compound; symmetry; case; theory; calculated band gap [eV]
trigonal RuZrTiN3; P3m1, No. 156; constrained to the HfZrTiN3 lattice; PW91; 0.00